1. Ba2Au6InSi [R-3m]: r2SCAN meta-GGA K0 71 GPa